Calculated properties

When an isolated sheet of IrAsI (P3m1) (3 layers thick) is calculated with PBE+D3(BJ), the cleavage energy is 0.83 J m⁻².

When a sheet of B4N3P (R-3m) (5 layers) is calculated with r2SCAN+D3(BJ), the cleavage energy is 0.32 J m⁻².

We ran MACE-MPA-0+D3(BJ) (machine-learned potential) on an isolated sheet of 3R-MoSSe (2 layers thick) and found that its cleavage energy is 0.58 J m⁻².

We ran SevenNet-0+D3(BJ) (machine-learned potential) on an isolated sheet of 3R-molybdenum disulfide (R3m) (1 monolayer) and found that its cleavage energy is 0.52 J m⁻².

When an isolated sheet of 1T-titanium diselenide (4 layers thick) is calculated with PBE+D3(BJ), the cleavage energy is 0.61 J m⁻².

When an isolated sheet of CdI2-type hafnium disulfide (3 layers thick) is calculated with rVV10, the cleavage energy is 0.40 J m⁻².

We ran rVV10 on an isolated sheet of Nb2W2MoS10 (Cm) (2 layers thick) and found that its cleavage energy is 0.51 J m⁻².

When an isolated sheet of stibnite antimony trisulfide (3 layers thick) is calculated with r2SCAN+D3(BJ), the cleavage energy is 0.48 J m⁻².